Computed values

At the HISS level, V₂CPb (P6₃/mmc) shows a density of states within about 0.2 eV of the Fermi level of 0.227 states/eV per atom. At the r²SCAN level, Ga7N5As2 (R3m) shows a density of states within about 0.4 eV of the Fermi level of 0.092 states/eV per atom. According to r2SCAN+rVV10, CdSn₃O₄ (Amm2) (remark: doubtful: it includes the strain energy of another functional's geometry) has a formation energy of -1.37 eV per atom. According to vdW-DF-cx, Ag₄CaAs₂ (R-3m) (remark: doubtful: it includes the strain energy of another functional's geometry) has a formation energy of -0.30 eV per atom.